crystal	symmetry	case	method	remark	result
(100)-oriented tetragonal Hf₂Si surface	I4/mcm	film 6.5 angstroms in thickness	HISS	-	density of states within about 0.2 eV of the Fermi level 0.446 states/eV per atom
cubic perovskite BaNbO3	Pm-3m	Sb substituting for Nb, 1 in 8	rev-vdW-DF2	doubtful: it includes the strain energy of another functional's geometry	substitution energy 5.54 eV
tetragonal CdBe₂HgTe₄	I4̄	-	WC	-	hole mass (harmonic mean over directions) 0.280 m_e
monoclinic TaNb₅P₆	C2	antimony incorporated on the phosphorus sublattice (site 1 of 4), on 1 of 18 sublattice sites	DFT-PBEsol	-	calculated gap between filled and empty levels 0.000 eV